ScSiSe₃ (space group P3̄1m)
functional: r²SCAN+rVV10
density: 4.22 g/cm³
energy above competing phases: 1 meV/atom
cohesive energy: 4.64 eV/atom